{"compound": "orthorhombic Ru5La2Si4", "space_group": "No. 69", "system": "substitutional gold impurity at the ruthenium site (Au_Ru) (site 2 of 3), dopant: Au, 20%", "method": "r2SCAN", "mean density of states in a window of roughly ±0.4 eV centred on E_F [states/eV per atom]": 0.459}
{"compound": "orthorhombic Cr3C2", "space_group": "No. 63", "method": "vdW-DF-cx", "mean density of states in a window of roughly ±0.4 eV centred on E_F [states/eV per atom]": 0.783}
{"compound": "hexagonal ZnAuLa2Si2", "space_group": "No. 187", "method": "HSE06", "mean density of states in a window of roughly ±0.4 eV centred on E_F [states/eV per atom]": 0.545}
{"compound": "trigonal NbS", "space_group": "No. 156", "system": "substitutional fluorine impurity at the sulfur site (F_S), 1 out of 18", "method": "HISS", "mean density of states in a window of roughly ±0.4 eV centred on E_F [states/eV per atom]": 0.479}